Calculated properties

## IGZO (space group P2/m, #10), Ga_Zn–v_O center, with its cations ordered, on the O site with 2 Ga + 2 Zn neighbours at a mean 1.99 Å, net spin 1 μB at charge +2 and 0 μB at charge +1, in a metastable form at charge +2
r2SCAN results
remark: one charge is never the lowest (negative U); the pair isn't bound at some charges; this method missed its lab check
E(+/2+) - E_VBM: 0.69 eV
E_CBM - E(+/2+): 1.10 eV

## isolated Mn adatom at the B-type step (triangular microfacet) on Cu(111)
r2SCAN+rVV10 results
relative energy of the lower-edge step site (terrace = 0): -0.699 eV

## monoclinic hafnium oxide, point defect v_Hf, charge -1, spin 1/2, about C1 symmetry, nucleus: O with 1 O at 1.32 Å and 1 Hf at 2.73 Å, part of the defect and with the most spin
DD-PBE0 on HSE06 geometries results
remark: the state is in doubt
a_iso(¹⁷O): -48.4 MHz
uniaxial hyperfine constant b of the oxygen-17 nucleus (A∥ = a + 2b): -109 MHz
¹⁷O nuclear quadrupole coupling e²Qq/h: 18.0 MHz
Voronoi spin population of the atom: 0.638 electrons

## amorphous SiO2 after drying, with exposed, strained Si and a free OH coverage of 1.4 per nm², MoO2Cl2 adsorbed on a full inhibitor layer of aniline (bound by aniline → C6H6N* + H*; 1.4 per nm²), less one molecule per cell,, 1.45 nm² cell, gas at 10 Pa
transition-state theory on rev-vdW-DF2//r2SCAN+rVV10 results
remark: not checked against measurements; one patch of a glass that a learned potential made; the slab has a lower form; with estimated vibrations
log₁₀ of the equilibrium fractional surface coverage of the undissociated molecule at 400 °C, reactions excluded: -8.9